Simulation summary

We ran DFT-PBEsol on the (11-20) surface of Co5Pd3 in P3m1 (5.2 Å film) and found that its E<sub>vac</sub> − E<sub>F</sub> is 4.68 eV. When Sb at the Te position (Sb<sub>Te</sub>) (site 1 of 4) in monoclinic PtSTe in Pm (site fraction 1/8) is calculated with rev-vdW-DF2 (remark: doubtful: it includes the strain energy of another functional's geometry), the ΔE<sub>sub</sub> is 0.00 eV. We ran DFT (r2SCAN) on the (10-11) surface plane of lonsdaleite elemental silicon (H-passivated thin film, t = 10.3 Å) and found that its IP is 4.75 eV. When monoclinic In<sub>2</sub>Pd<sub>8</sub>Zn in C2/m is calculated with DFT (r2SCAN), the lattice constant a is 14.04 angstrom, the unit-cell edge length b is 4.116 angstrom, the cell length c is 6.204 angstrom, the theoretical density is 11.06 g/cm^3, the average nearest-neighbor distance ⟨d<sub>NN</sub>⟩ is 2.677 angstrom and the lattice angle β of the conventional cell is 106.2 deg. When Cd at the Ga position (Cd<sub>Ga</sub>) (site 2 of 4) in trigonal Ga<sub>4</sub>STe<sub>3</sub> in P-3m1 (site fraction 1/24) is calculated with r²SCAN+D3(BJ), the lattice constant a is 3.977 angstrom, the cell length c is 32.86 angstrom, the doped-site bond distance d<sub>avg</sub>, averaged over the 4 nearest neighbours is 2.711 angstrom and the ΔV<sub>atom</sub>/V<sub>atom</sub> is -0.020 %. We ran DFT-PBEsol on orthorhombic Mn<sub>6</sub>PdRh<sub>5</sub> in Cmmm and found that its bulk modulus is 195 GPa. When Cr at the Mn position (Cr<sub>Mn</sub>) in L21 MnRu<sub>2</sub>Sb (site fraction 1/8) is calculated with vdW-DF-cx (remark: doubtful: it includes the strain energy of another functional's geometry), the ΔE<sub>sub</sub> is 0.32 eV. When orthorhombic CoTaV in Ima2 is calculated with WC, the DOS within ~0.4 eV of E<sub>F</sub> is 1.127 states/eV per atom. When the (100) surface of BaAgBiS3 in P21/m (8.2 Å film) is calculated with DFT-PBEsol, the IP is 5.00 eV. When the (110) surface plane of orthorhombic BeCd<sub>2</sub>O<sub>3</sub> in Cmc2<sub>1</sub> (d<sub>slab</sub> = 10.0 Å) is calculated with hybrid DFT (HSE06), the conduction band minimum below the vacuum level is 4.39 eV. When monoclinic Al<sub>3</sub>CuHfNiPdZr<sub>2</sub> in Pm is calculated with DFT (r2SCAN), the DOS within ~0.4 eV of E<sub>F</sub> is 0.562 states/eV per atom and the mixing enthalpy with respect to P-6 Zr<sub>3</sub>PdNiCuAl<sub>3</sub> and P-6 Hf<sub>3</sub>PdNiCuAl<sub>3</sub> is -0.357 meV per atom. When the (010) surface plane of monoclinic Cd<sub>2</sub>OS in Cm (d<sub>slab</sub> = 9.7 Å) is calculated with DFT-PBEsol, the conduction band minimum below the vacuum level is 4.85 eV.